compound  space group  case  observed  functional  remark  result
SnSSe  C2/m  sheet, 1 layer  -  LDA+SOC  -  E_vac − E_CBM 5.6 eV
rhombohedral ZnCdMg2O4  R-3m, #166  neutral missing Zn atom (v_Zn), 32-atom host supercell, chemical potentials taken from the elemental phases  -  SevenNet-0 (machine-learned potential)  -  defect formation energy 4.4 eV
hexagonal GaTi2  P63/mmc, #194  substitutional In impurity at the Ga site (In_Ga), substituted fraction x = 1/12  -  r²SCAN  -  substitutional energy 1.0 eV
cubic MgO  Fm-3m, #225  (001)-oriented surface, film 6.4 angstroms in thickness  surface energy = 1.15 J/m² (single crystal, (001) face, 298 K, in air, cleavage)  PBE+D3  -  surface energy σ 1.3 J/m²
B20 RhSi  P213, #198  substitutional Sb impurity at the Si site (Sb_Si), substituted fraction x = 1/16  -  r²SCAN  doubtful: it includes the strain energy of another functional's geometry  substitutional energy 1.9 eV
orthorhombic SnGe2  Imm2, #44  (010)-oriented surface, slab thickness 6.4 Å, H-passivated  -  GGA-PBE  -  slab thickness between the outermost non-H nuclei 4.157 Å; smallest separation between two non-hydrogen atoms 2.475 Å
CuO  P42/mmc  -  -  PBE+D3(BJ)  -  density of states within about 0.2 eV of the Fermi energy 0.559 states/eV per atom; average Fermi velocity 2.950 10⁵ m/s
trigonal Sn3TiO8  P3m1, #156  -  -  GGA-PBEsol  -  E_f -1.7 eV atom⁻¹